When Ga5AsSb4 (Cm) is calculated with PET-OMat-S (machine-learned potential), the volume is 28.7 A^3/atom.